Calculations on the band of the Ru-C stretch of CH bonded to two C and Ru (one mode per cell) at the reacting site before the step O-Ru(C5H5)* + H2O + H2O → O-Ru(OH)* + CpH + H2O (earlier: RuCp2 binds at O-H and loses Cp as CpH) on low-cristobalite SiO2(101) (single-silanol coverage: 4.9 nm⁻²) (1.6 nm² cell) with r2SCAN+rVV10 yield a mean length of the stretching bonds of 2.085 Å and a Cartesian force constant between the bond's two atoms (along the bond) of 9.7 eV/Å².